Computed values

PET-OMat-S+D3(BJ) (machine-learned potential) gives Bi at the La position in potassium lanthanum sulfide (R$\bar{3}$m, No. 166) (1 out of 7) a substitution energy E$_{sub}$ of 4.39 eV.